Calculated properties

VPdGa2 (P4/mmm) by r²SCAN -> D$_{calc}$ 8.714 g/cm^3, average nearest-neighbor distance 2.683 Å, lattice parameter a 2.771 Å, c-axis lattice parameter 7.364 Å, average nearest-neighbor distance at the 12-coordinate Pd site 2.708 Å
In$_{2}$Pd$_{3}$W (P4/mmm) by HSE06 -> density of states N(E) averaged over approximately E$_{F}$ ± 0.2 eV 0.458 states/eV per atom, G$_{Hill}$ 53.88 GPa, E$_{VRH}$ 146.0 GPa, elastic constant C$_{11}$ 223.5 GPa, elastic constant C$_{12}$ 126.1 GPa, elastic constant C$_{13}$ 151.8 GPa